Computed values

- IrPdB (Fdd2), (210) surface, terminated by Ir2B2 over Pd: r²SCAN perpendicular relaxation of the outermost boron atoms away from the slab's central plane -0.25 angstrom
- PdAl2 (Fm-3m), (100) surface, ending in half a plane of Pd over 2 Al: r²SCAN perpendicular relaxation of the outermost palladium atoms away from the slab's central plane -0.17 angstrom
- Mg3Pd4Ga (I4/mmm), (001) surface, terminated by half a plane of Mg over 2 Pd: r²SCAN perpendicular relaxation of the outermost magnesium atoms away from the slab's central plane -0.23 angstrom
- YMgCu2 (P6_3/mmc), (10-10) surface, terminated by half a plane of Mg over YCu2: r²SCAN perpendicular relaxation of the outermost magnesium atoms away from the slab's central plane -0.07 angstrom